{"compound": "NaAlF4", "space_group": "Cmcm", "system": "electrons", "method": "r2SCAN with spin–orbit coupling", "Seebeck coefficient at 900 K (doping 1e+18 per cm³) [μV/K]": -566, "Seebeck coefficient at 900 K (doping 1e+19 per cm³) [μV/K]": -369, "Seebeck coefficient at 900 K (doping 1e+20 per cm³) [μV/K]": -182}
{"compound": "Mg2ZnP2", "space_group": "P3m1", "method": "DFT (r2SCAN)", "remark": "signs depend on the cell's orientation", "electrons' part of the Pockels coefficient (r22) [pm/V]": -0.42, "electrons' part of the Pockels coefficient (r33) [pm/V]": -1.07, "electrons' part of the Pockels coefficient (r51) [pm/V]": -0.10, "electrons' part of the Pockels coefficient (r13) [pm/V]": -0.11}
{"compound": "triclinic CdCON2H4Cl2", "space_group": "P-1", "system": "p-type carriers", "method": "r2SCAN with spin–orbit coupling", "remark": "The holes are so heavy that they may hop rather than move in bands, which the calculation assumes", "Seebeck coefficient at 300 K (doping 1e+18 per cm³) [μV/K]": 777, "Seebeck coefficient at 300 K (doping 1e+19 per cm³) [μV/K]": 579, "Seebeck coefficient at 300 K (doping 1e+20 per cm³) [μV/K]": 380, "Seebeck coefficient at 300 K (doping 1e+21 per cm³) [μV/K]": 181}
{"compound": "AgCoO2", "space_group": "P63/mmc", "method": "r2SCAN+U", "electron Frohlich coupling": 0.362, "electron polaron binding [meV]": 18, "electron polaron mass [m_e]": 0.72, "mean longitudinal polar phonon [meV]": 50}